DFT results

Within vdW-DF-cx, B2 TiRu (Pm-3m) is found to have a D(E) averaged from about 0.2 eV below to about 0.2 eV above E_F of 0.262 states/eV per atom and a mean Fermi speed of 6.816 10⁵ m/s. Within MGGAC, AuCuAsO4 (I-4) is found to have a D(E) averaged from about 0.2 eV below to about 0.2 eV above E_F of 0.443 states/eV per atom. Within hybrid DFT (HSE06), InTe (Fm-3m) (+4.5% shear strain between [001] and [110]) is found to have a D(E) averaged from about 0.2 eV below to about 0.2 eV above E_F of 0.451 states/eV per atom, a mean Fermi speed of 9.893 10⁵ m/s, an E_strain of 2.453 meV/atom and a τ_shear of 0.459 GPa. Within DFT (r2SCAN), orthorhombic Zr2PtSi2 (#71) is found to have a D(E) averaged from about 0.2 eV below to about 0.2 eV above E_F of 0.509 states/eV per atom, an intraband plasma frequency ω_p (isotropic average) of 4.280 eV and a direction-averaged resistivity scaling figure of merit (ρ_0λ) of 13.80 10⁻¹⁶ Ω m². TaNbMo8 (Cmmm) was studied in r2SCAN+SOC, where its D(E) averaged from about 0.2 eV below to about 0.2 eV above E_F equals 0.447 states/eV per atom. tetragonal Si5C (#119) (+1.5% isotropic strain within the (001) plane) was studied in WC, where its D(E) averaged from about 0.2 eV below to about 0.2 eV above E_F equals 0.046 states/eV per atom. tetragonal Hf4PtPd (#123) (under uniaxial strain of +2.4% in the [001] direction) was studied in hybrid DFT (HSE06), where its D(E) averaged from about 0.2 eV below to about 0.2 eV above E_F equals 0.451 states/eV per atom and its uniaxial stress (tension positive) equals 1.746 GPa. tetragonal ScNb2Al (#123) was studied in hybrid DFT (HSE06) (remark: doubtful: the average over energy may be far from the value at the Fermi level itself, and can even change the other way), where its D(E) averaged from about 0.2 eV below to about 0.2 eV above E_F equals 0.522 states/eV per atom. Within AM05, orthorhombic BePb2S3 (#71) is found to have a D(E) averaged from about 0.2 eV below to about 0.2 eV above E_F of 0.106 states/eV per atom. tetragonal In3BN2P2 (#115) (+0.75% isotropic strain within the (001) plane) was studied in TM, where its D(E) averaged from about 0.2 eV below to about 0.2 eV above E_F equals 0.113 states/eV per atom, its E_strain equals 0.708 meV/atom and its mean biaxial stress (tension positive) equals 1.103 GPa. trigonal MgLaCu2Ge2 (#164) (constrained to the MgLaPd2Ge2 lattice) was studied in DFT (PBEsol), where its D(E) averaged from about 0.2 eV below to about 0.2 eV above E_F equals 0.398 states/eV per atom, its intraband plasma frequency ω_p (isotropic average) equals 4.359 eV, its unscreened plasma energy in the basal plane equals 4.174 eV, its c-axis Drude plasma frequency equals 4.706 eV, its direction-averaged resistivity scaling figure of merit (ρ_0λ) equals 15.58 10⁻¹⁶ Ω m² and its ρλ perpendicular to the c-axis equals 17.17 10⁻¹⁶ Ω m². tetragonal AgCu2GaS4 (#121) was studied in DFT (PBEsol), where its D(E) averaged from about 0.2 eV below to about 0.2 eV above E_F equals 0.660 states/eV per atom, its polycrystalline shear modulus in the Voigt-Reuss-Hill approximation equals 17.75 GPa, its VRH Young's modulus equals 49.79 GPa, its elastic tensor component C11 equals 97.33 GPa, its elastic tensor component C12 equals 84.45 GPa and its elastic tensor component C13 equals 76.24 GPa. Within WC, rhombohedral Ti3In2 (#166) is found to have a D(E) averaged from about 0.2 eV below to about 0.2 eV above E_F of 0.953 states/eV per atom, a spin polarisation in the vicinity of the Fermi level of -29.39 % and a maximum local spin moment of 0.492 Bohr magnetons. triclinic Ti5Mo (#2) was studied in optB88-vdW, where its D(E) averaged from about 0.2 eV below to about 0.2 eV above E_F equals 1.279 states/eV per atom. tetragonal Sc2Te (#139) (-1.5% isotropic strain within the (001) plane) was studied in hybrid DFT (HSE06), where its D(E) averaged from about 0.2 eV below to about 0.2 eV above E_F equals 0.691 states/eV per atom, its E_strain equals 4.592 meV/atom and its mean biaxial stress (tension positive) equals -2.354 GPa. Within hybrid DFT (HSE06), tetragonal RhPt2Sn (#123) (under uniaxial strain of -1.2% in the [110] direction) is found to have a D(E) averaged from about 0.2 eV below to about 0.2 eV above E_F of 0.496 states/eV per atom, a mean Fermi speed of 3.557 10⁵ m/s, an E_strain of 1.938 meV/atom and a uniaxial stress (tension positive) of -3.628 GPa. B19 TiNi (Pmma) was studied in LAK, where its D(E) averaged from about 0.2 eV below to about 0.2 eV above E_F equals 0.838 states/eV per atom and its mean Fermi speed equals 2.882 10⁵ m/s. hexagonal VIrCo (#194) (-1.5% isotropic strain within the (0001) plane) was studied in DFT (PBEsol), where its D(E) averaged from about 0.2 eV below to about 0.2 eV above E_F equals 0.727 states/eV per atom, its E_strain equals 12.00 meV/atom and its mean biaxial stress (tension positive) equals -10.72 GPa. Within TM, trigonal Ge3SSe5 (#156) is found to have a D(E) averaged from about 0.2 eV below to about 0.2 eV above E_F of 0.163 states/eV per atom. Within LAK, hexagonal Hf3Si5 (#189) is found to have a D(E) averaged from about 0.2 eV below to about 0.2 eV above E_F of 0.456 states/eV per atom. Within DFT (r2SCAN), tetragonal Ag2Rh5 (#139) is found to have a D(E) averaged from about 0.2 eV below to about 0.2 eV above E_F of 1.117 states/eV per atom. trigonal PdCuSb2 (#164) (constrained to the PdAuSb2 lattice) was studied in hybrid DFT (HSE06), where its D(E) averaged from about 0.2 eV below to about 0.2 eV above E_F equals 0.341 states/eV per atom and its mean Fermi speed equals 7.964 10⁵ m/s. KCu4P3 (R-3m) was studied in r2SCAN+D3(BJ)-ATM, where its D(E) averaged from about 0.2 eV below to about 0.2 eV above E_F equals 0.437 states/eV per atom. Within DFT (PBEsol), rhombohedral FeCo4 (#166) (constrained to the IrCo4 lattice) is found to have a D(E) averaged from about 0.2 eV below to about 0.2 eV above E_F of 1.104 states/eV per atom, a spin polarisation in the vicinity of the Fermi level of -70.11 % and a maximum local spin moment of 2.525 Bohr magnetons. trigonal Pt2S3Te (#156) was studied in DFT (LDA), where its D(E) averaged from about 0.2 eV below to about 0.2 eV above E_F equals 0.226 states/eV per atom. cubic MgScIrRh (#216) was studied in hybrid DFT (HSE06), where its D(E) averaged from about 0.2 eV below to about 0.2 eV above E_F equals 0.302 states/eV per atom and its mean Fermi speed equals 10.30 10⁵ m/s. Within r2SCAN+SOC, tetragonal BaZn2GaSi (#107) is found to have a D(E) averaged from about 0.2 eV below to about 0.2 eV above E_F of 0.310 states/eV per atom. Within optB88-vdW, SbO2At (Cmcm) (remark: doubtful: it relaxed to a cell whose proportions differ from the given one's by over 8%) is found to have a D(E) averaged from about 0.2 eV below to about 0.2 eV above E_F of 0.593 states/eV per atom. tetragonal RhPd (#141) was studied in hybrid DFT (HSE06), where its D(E) averaged from about 0.2 eV below to about 0.2 eV above E_F equals 1.022 states/eV per atom and its mean Fermi speed equals 4.045 10⁵ m/s. PbSi3CGe3 (Pmm2) was studied in DFT (PBEsol), where its D(E) averaged from about 0.2 eV below to about 0.2 eV above E_F equals 0.026 states/eV per atom. Within DFT (LDA), rhombohedral LaNiCuGa (#160) (under uniaxial strain of +1.5% in the [1-100] direction) is found to have a D(E) averaged from about 0.2 eV below to about 0.2 eV above E_F of 0.683 states/eV per atom and a mean Fermi speed of 4.080 10⁵ m/s. Within hybrid DFT (HSE06), tetragonal Sr2CoAuN (#123) is found to have a D(E) averaged from about 0.2 eV below to about 0.2 eV above E_F of 0.388 states/eV per atom, a polycrystalline shear modulus in the Voigt-Reuss-Hill approximation of 39.99 GPa, a VRH Young's modulus of 101.5 GPa, an elastic tensor component C11 of 122.3 GPa, an elastic tensor component C12 of 28.25 GPa and an elastic tensor component C13 of 30.40 GPa.